Simulation summary

RhClI2, substitutional Se impurity at the I site (Se_I) in a sheet, 1-in-16 replacement / HSE / substitutional energy 0.70 eV
Mg14InBi in P-6m2, #187, substitutional Ca impurity at the Mg site (Ca_Mg) (next to 1 Bi, 1 In and 10 Mg), 1-in-42 replacement / GGA-PBEsol / substitutional energy -0.34 eV
RhNi5In3Sn3 in Pmm2, Sb substituting for Sn (next to 3 In, 4 Ni and 2 Rh), 1 in 6 / PET-OMAD-S (machine-learned potential) / substitutional energy 0.26 eV
Ir2Ni3Cu3Al8 in P4mm, #99, substitutional Ag impurity at the Cu site (Ag_Cu) (next to 8 Al, 1 Cu and 5 Ir), 1-in-6 replacement / GGA-PBEsol / substitutional energy 0.64 eV
MgAgSe2O6 in C2/m, #12, substitutional Bi impurity at the Se site (Bi_Se), 1-in-6 replacement / mBEEF (remark: doubtful: it includes the strain energy of another functional's geometry) / substitutional energy 1.18 eV
Hf8Si in I4/mmm, #139, substitutional Ti impurity at the Hf site (Ti_Hf) (next to 10 Hf and 2 Si), 1-in-24 replacement / GGA-PBEsol / substitutional energy 0.04 eV
MoVS3Te in P-6m2, #187, substitutional W impurity at the Mo site (W_Mo) (next to 6 S), 1-in-6 replacement / HSE06+D3(BJ) (remark: doubtful: it includes the strain energy of another functional's geometry) / substitutional energy 0.13 eV
Ca4MgGa3 in P4/mmm, Ge substituting for Ga (site 1 of 3), 1 in 12 / MACE-MPA-0 (machine-learned potential) / substitutional energy -0.21 eV
Nb2AsP in C2, Ti substituting for Nb (site 3 of 5), 1 in 16 / r²SCAN (remark: doubtful) / substitutional energy 0.01 eV
V2CdCl6 in C2/m, Nb substituting for V, 1 in 6 / GGA-PBEsol (remark: not the ground state; doubtful: it includes the strain energy of another functional's geometry) / substitutional energy 0.96 eV
PdCoGe in P-62m, Fe substituting for Co, 1 in 9 / HSE (remark: not the ground state; doubtful: the cell isn't fully relaxed) / substitutional energy -0.30 eV
AuGaSe2 in P4_2/m, #84, substitutional P impurity at the Se site (P_Se), 1-in-16 replacement / r²SCAN / substitutional energy 1.72 eV
CaLaBi6 in P4/mmm, As substituting for Bi (next to 8 Bi and 4 Ca), 1 in 24 / GGA-PBEsol (remark: doubtful) / substitutional energy 0.12 eV
Ti9In3O2 in P-3m1, #164, substitutional Nb impurity at the Ti site (Nb_Ti) (13-fold site), 1-in-18 replacement / mBEEF (remark: doubtful: it includes the strain energy of another functional's geometry) / substitutional energy 0.24 eV
In4Ga2N3As3 in P3m1, #156, substitutional Cd impurity at the In site (Cd_In) (site 4 of 4), 1-in-16 replacement / GGA-PBEsol / substitutional energy 0.16 eV
Ag2CdSiS4 in Pmn2_1, #31, substitutional Cu impurity at the Cd site (Cu_Cd), 1-in-4 replacement / GGA-PBEsol / substitutional energy 1.19 eV